Task: estimate the DFT (r2SCAN) result for monoclinic cobalt aluminum silicide (CoAl₂Si) [C2/m].
Answer: net spin moment 0.0 μ_B/atom

Q: What does r2SCANh give for LiMgAlP2 [F-43m]?
A: The net spin moment is 0.0 μ_B/atom.

Q: What does r2SCAN+rVV10 give for triclinic magnesium tungsten molybdenum selenide (MgWMo₂Se₆) [P1̄] (remark: the magnetic order is undecided)?
A: The net spin moment is 0.0 μ_B/atom.

Q: What does DFT (r2SCAN) give for monoclinic barium copper zinc fluoride (BaCuZnF₇) [P2₁/c]?
A: The net spin moment is 0.0 μ_B/atom.

Task: estimate the r2SCAN+rVV10 result for Ag3As2 [P-1].
Answer: net spin moment 0.0 μ_B/atom

Task: estimate the DFT (r2SCAN) result for monoclinic ScTi₂Mn intermetallic [C2/m].
Answer: net spin moment 0.0 μ_B/atom

Task: estimate the r2SCAN+U result for tetragonal magnesium manganese scandium oxide (MgMnScO₄) [P4₃] (remark: the magnetic order is undecided).
Answer: net spin moment 0.2 μ_B/atom

Q: What does DFT (PBEsol) give for hexagonal ThMg₂CrC₂N₂ [P6₃/mmc]?
A: The net spin moment is 0.0 μ_B/atom.

Q: What does r2SCAN+U give for orthorhombic barium cuprate [Pnma]?
A: The net spin moment is 0.0 μ_B/atom.

Task: estimate the DFT (r2SCAN) result for cubic palladium indium germanide (Pd₄In₃Ge) [Im3̄m].
Answer: net spin moment 0.0 μ_B/atom

Q: What does r2SCAN+U give for orthorhombic strontium titanium oxide (SrTi₃O₄) [Ama2]?
A: The net spin moment is 0.0 μ_B/atom.

Q: What does DFT (r2SCAN) give for trigonal CoMnGaCrN₄ [P3m1] (remark: the magnetic order is undecided)?
A: The net spin moment is 0.5 μ_B/atom.

Task: estimate the r2SCAN+rVV10 result for MgIn2SnTe4 [I-42m].
Answer: net spin moment 0.0 μ_B/atom

Q: What does DFT (r2SCAN) give for trigonal LiMgSc₅V₂N₈ [P3m1]?
A: The net spin moment is 0.0 μ_B/atom.

Q: What does DFT (r2SCAN) give for tetragonal strontium oxide (Sr₅O₃) [P4/nmm]?
A: The net spin moment is 0.0 μ_B/atom.

Task: estimate the DFT (r2SCAN) result for trigonal iron gallium oxide (Fe₄Ga₂O₉) [P3̄c1].
Answer: net spin moment 0.0 μ_B/atom

Q: What does r2SCAN+rVV10 give for rhombohedral indium gallium selenide (InGaSe) [R3̄m]?
A: The net spin moment is 0.0 μ_B/atom.

Q: What does DFT (r2SCAN) give for orthorhombic vanadium molybdenum nitride (VMo₂N₄) [Pnnm]?
A: The net spin moment is 0.0 μ_B/atom.

Q: What does r2SCAN+rVV10 give for tetragonal manganese gold telluride (Mn₂Au₂Te) [P4/nmm]?
A: The net spin moment is 0.7 μ_B/atom.

Q: What does hybrid DFT (HSE06) give for orthorhombic permanganate of potash [Pnna]?
A: The net spin moment is 0.0 μ_B/atom.

Q: What does DFT (r2SCAN) give for orthorhombic scandium oxide (Sc₄O) [Cmce] (remark: the magnetic order is undecided)?
A: The net spin moment is 0.5 μ_B/atom.

Task: estimate the DFT (r2SCAN) result for monoclinic ErMo₃ intermetallic [P2₁/c] (remark: 4f moments left out).
Answer: net spin moment 0.0 μ_B/atom

Q: What does r2SCAN+rVV10 give for tetragonal copper silver phosphide (CuAg₂P) [I4/mmm]?
A: The net spin moment is 0.0 μ_B/atom.

Task: estimate the DFT (r2SCAN) result for orthorhombic tin vanadium oxide (Sn₃VO₅) [Pmmn].
Answer: net spin moment 0.0 μ_B/atom

Task: estimate the DFT (r2SCAN) result for trigonal AgSc(TeO₃)₂ [P3̄m1].
Answer: net spin moment 0.0 μ_B/atom

Task: estimate the r2SCAN+rVV10 result for monoclinic hafnium tin oxide (Hf₂SnO₅) [P2₁/c].
Answer: net spin moment 0.0 μ_B/atom

Q: What does DFT (r2SCAN) give for monoclinic CaSc₅V₃ intermetallic [P2₁/c]?
A: The net spin moment is 0.3 μ_B/atom.

Q: What does DFT (r2SCAN) give for δ1-molybdenum mononitride?
A: The net spin moment is 0.0 μ_B/atom.

Task: estimate the DFT (r2SCAN) result for monoclinic gallium germanide (Ga₇Ge₂) [P2/m].
Answer: net spin moment 0.0 μ_B/atom

Task: estimate the hybrid DFT (HSE06) result for orthorhombic sodium yttrium double carbonate [Pmc2₁].
Answer: net spin moment 0.0 μ_B/atom

Task: estimate the DFT (r2SCAN) result for Cu2ZnGeS4 [P-42m].
Answer: net spin moment 0.0 μ_B/atom

Q: What does DFT (r2SCAN) give for monoclinic strontium cobalt niobium nitride (SrCo₂NbN₃) [P2₁/c]?
A: The net spin moment is 0.0 μ_B/atom.